| Crystal | System | Method | Remark | Result |
|---|---|---|---|---|
| α-cristobalite SiO2(101) with a single-silanol density of 4.9 nm⁻² | band of the Si-O stretch of OH bonded to Si (the lower in wavenumber of 2 such; one mode per cell) at the reacting site before the step O-Mo(NMe2)3* → O-MoH(NMe2)2* + MeN=CH2 (earlier: Mo(NMe2)4 binds at O-H and loses NMe2 as HNMe2), in-plane cell area of 1.6 nm² | DFT-PBEsol | not checked against measurements; rough, from few k-points | in-plane IR intensity per cell (x + y) 170 km/mol |
| bare Rh(111) | band of the C-H stretch of CH3 bonded to two Rh (the higher in wavenumber of 2 such; one mode per cell) at the reacting site after the step AlMe3 → AlMe2* + Me*, 1.0 nm² cell | DFT-PBEsol | not checked against measurements; the product may have lower forms | I_IR per cell (E ⊥ surface) 5.7 km/mol |
| β-Si3N4(0001) with 6.0 NH2 and 6.0 NH per nm² | band of the rock of CH3 bonded to Si (the lower in wavenumber of 2 such; one mode per cell) at the reacting site after the step N-H* + SiMe2(NMe2)2 → N-SiMe2(NMe2)* + HNMe2, 1.5 nm² cell | rev-vdW-DF2 | not checked against measurements; the product may have lower forms | I_IR per cell (E ⊥ surface) 0.0 km/mol |
| Ru(0001) with no preadsorbed species | band of the antisymmetric Ti-N stretch of N bonded to two C, Ru and Ti (mixed with the skeletal bend at N bonded to two C, Ru and Ti; one mode per cell) at the reacting site after the step Ti(NMe2)4 → Ti(NMe2)3* + NMe2*, in-plane cell area of 1.0 nm² | r²SCAN+rVV10 | not checked against measurements; the product may have lower forms | I_IR per cell (E ⊥ surface) 0.3 km/mol |